Calculated properties

Al2HfN5Zr2 (R-3m), in the unit cell of HfZr2V2N5 by GGA-PBEsol → mean nearest-neighbour distance 2.133 angstrom, mean distance between the aluminum site and the 6 closest atoms 2.098 angstrom
C2NbTa (P4/mmm), in the unit cell of HfTaC2 by r²SCAN → mean nearest-neighbour distance 2.268 angstrom, mean distance between the niobium site and the 6 closest atoms 2.271 angstrom
Hf2SSe3, ultrathin sheet by GGA-PBEsol → mean nearest-neighbour distance 2.587 angstrom, height difference Δz between the highest and lowest atoms 3.181 angstrom, a-axis length 3.678 angstrom, b-axis length 6.365 angstrom, mean distance between the hafnium site and the 6 closest atoms 2.622 angstrom
SnGe2N4 (Imma), +2% biaxial strain in the (001) plane, other dimensions held by GGA-PBEsol → mean nearest-neighbour distance 1.987 angstrom, min. N–1NN distance 1.916 angstrom, first-shell N bond distance (max.) 2.157 angstrom
MoNbP3Ta (R3), +1.6% biaxial (10-10) strain at constant perpendicular cell length by GGA-PBEsol → mean nearest-neighbour distance 2.513 angstrom, min. Ta–1NN distance 2.517 angstrom, first-shell Ta bond distance (max.) 2.533 angstrom
Cd2VO4 (Fmmm), on the lattice of Cd2MnO4 by GGA-PBEsol → mean nearest-neighbour distance 1.958 angstrom, mean distance between the vanadium site and the 6 closest atoms 1.866 angstrom
GeSb2Se4, sheet, -2% uniaxial strain in its plane, at right angles to a shortest lattice vector by rev-vdW-DF2 → mean nearest-neighbour distance 2.765 angstrom, height difference Δz between the highest and lowest atoms 10.60 angstrom, min. Se–1NN distance 2.609 angstrom, first-shell Se bond distance (max.) 2.996 angstrom, resulting in-plane strain in the transverse direction 0.626 %
GeSe, sheet, on the lattice of GeS by GGA-PBEsol → mean nearest-neighbour distance 2.521 angstrom, height difference Δz between the highest and lowest atoms 2.700 angstrom, mean distance between the selenium site and the 3 closest atoms 2.585 angstrom
AgLi2O4V (P-6m2), in the unit cell of Li2AgNbO4 by GGA-PBEsol → mean nearest-neighbour distance 1.930 angstrom, mean distance between the vanadium site and the 5 closest atoms 1.916 angstrom
RhSi (P2_1/c), -1.5% biaxial (100) strain at constant perpendicular cell length by GGA-PBE → mean nearest-neighbour distance 2.399 angstrom, min. Si–1NN distance 2.399 angstrom, first-shell Si bond distance (max.) 2.809 angstrom
InN2Sc (C2/m), +4.5% biaxial (001) strain at constant perpendicular cell length by r²SCAN → mean nearest-neighbour distance 2.307 angstrom, min. In–1NN distance 2.306 angstrom, first-shell In bond distance (max.) 2.446 angstrom
MgN2Si (P3m1), in the unit cell of MgGeN2 by GGA-PBEsol → mean nearest-neighbour distance 1.825 angstrom, mean distance between the Si site and its first-shell neighbors 1.662 angstrom
AlH4Li (I4_1/a), [001] axis strained by +2%, remaining dimensions unchanged by GGA-PBEsol → mean nearest-neighbour distance 1.714 angstrom, min. Li–1NN distance 2.014 angstrom, first-shell Li bond distance (max.) 2.152 angstrom
Ba2Br2O (Ibam), in the unit cell of Ba2OI2 by LDA → mean nearest-neighbour distance 2.890 angstrom, mean distance between the bromine site and the 10 closest atoms 3.689 angstrom
BaHfO6SrTi (P4/nmm), -2.25% biaxial (001) strain at constant perpendicular cell length by GGA-PBEsol → mean nearest-neighbour distance 2.123 angstrom, min. Ba–1NN distance 2.784 angstrom, first-shell Ba bond distance (max.) 2.859 angstrom
Ga4Br7 (R-3m), +1.5% biaxial strain in the (0001) plane, other dimensions held by r²SCAN → mean nearest-neighbour distance 2.571 angstrom, min. Br–1NN distance 2.327 angstrom, first-shell Br bond distance (max.) 2.555 angstrom
Ge2NbSi2Ti3 (Pmmm), +1.5% [001]/[010] shear strain by GGA-PBEsol → mean nearest-neighbour distance 2.596 angstrom, min. Ti–1NN distance 2.572 angstrom, first-shell Ti bond distance (max.) 2.982 angstrom
Rb2AuCuO2 (C2/m), on the lattice of Cs2AuCuO2 by GGA-PBEsol → mean nearest-neighbour distance 2.217 angstrom, mean distance between the rubidium site and the 3 closest atoms 2.965 angstrom
Bi2RuAlO6 (Pmm2), on the lattice of Bi2RuFeO6 by GGA-PBE → mean nearest-neighbour distance 1.991 angstrom, mean distance between the aluminum site and the 5 closest atoms 1.912 angstrom
B5PSc (P4mm), in the unit cell of SmB5P by GGA-PBE → mean nearest-neighbour distance 1.806 angstrom, mean distance between the scandium site and the 24 closest atoms 3.285 angstrom
AsCd2O7V (C2/m), +1.8% [100]/[010] shear strain by LDA → mean nearest-neighbour distance 1.787 angstrom, min. Cd–1NN distance 2.190 angstrom, first-shell Cd bond distance (max.) 2.331 angstrom
BGaP2 (P3m1), +1.6% biaxial (0001) strain at constant perpendicular cell length by GGA-PBEsol → mean nearest-neighbour distance 2.091 angstrom, min. P–1NN distance 1.982 angstrom, first-shell P bond distance (max.) 2.345 angstrom
ZnGa2S4, sheet by GGA-PBEsol (remark: doubtful) → mean nearest-neighbour distance 2.275 angstrom, height difference Δz between the highest and lowest atoms 8.969 angstrom
C4Mo3Si2Ti3 (P3m1), in the unit cell of Ti3Ta3C4Si2 by GGA-PBEsol → mean nearest-neighbour distance 2.219 angstrom, mean distance between the Mo site and its first-shell neighbors 2.167 angstrom
AsNaZn (P4/nmm), in the unit cell of NaZnSb by GGA-PBEsol → mean nearest-neighbour distance 2.857 angstrom, mean distance between the arsenic site and the 4 closest atoms 2.646 angstrom
PdSi2Ti (P2_1/m), +2.4% biaxial (100) strain at constant perpendicular cell length by GGA-PBEsol → mean nearest-neighbour distance 2.448 angstrom, min. Pd–1NN distance 2.426 angstrom, first-shell Pd bond distance (max.) 2.759 angstrom
Sb4Se5S, sheet, +1.6% uniaxial strain in its plane, at right angles to a shortest lattice vector, other dimensions held by GGA-PBEsol → mean nearest-neighbour distance 2.608 angstrom, height difference Δz between the highest and lowest atoms 6.755 angstrom, min. Se–1NN distance 2.617 angstrom, first-shell Se bond distance (max.) 3.165 angstrom
Al2In4N3P3 (Cm), +2.25% [010]/[100] shear strain by GGA-PBE → mean nearest-neighbour distance 2.142 angstrom, min. Al–1NN distance 1.883 angstrom, first-shell Al bond distance (max.) 1.995 angstrom
Co6NbTi (P4/mmm), +1.5% biaxial (001) strain at constant perpendicular cell length by r²SCAN → mean nearest-neighbour distance 2.535 angstrom, min. Nb–1NN distance 2.560 angstrom, first-shell Nb bond distance (max.) 2.565 angstrom
h-BN, +1.5% [11-20]/[1-100] shear strain by rev-vdW-DF2 → mean nearest-neighbour distance 1.444 angstrom, min. N–1NN distance 1.444 angstrom, first-shell N bond distance (max.) 1.455 angstrom
Ag3Cu3Sn2 (Amm2), +2% biaxial (010) strain at constant perpendicular cell length by GGA-PBE → mean nearest-neighbour distance 2.774 angstrom, min. Cu–1NN distance 2.630 angstrom, first-shell Cu bond distance (max.) 3.264 angstrom
WS2, sheet, +2% biaxial strain in its plane by GGA-PBE → mean nearest-neighbour distance 2.434 angstrom, height difference Δz between the highest and lowest atoms 3.099 angstrom, min. S–1NN distance 2.434 angstrom, first-shell S bond distance (max.) 2.434 angstrom